First-principles data

According to a mean-field microkinetic model on rev-vdW-DF2 (worse than guessing on published processes), the thermal ALD cycle MoO2Br2 / purge / CH3OH / purge for Mo on Mo(110) (doses: 10 Pa for 2 s then 100 Pa for 10 s, with 5 s purges) (remark: this model missed its lab check; saturation is unsure, as dense layers rebuild the surface; no growth of Mo, with solid MoO2 favoured; that may be false, as this functional puts deposition too far uphill) has a net Mo growth per cycle (300 °C) of 0.00 atoms/nm² and a net Mo growth per cycle (400 °C) of 0.00 atoms/nm².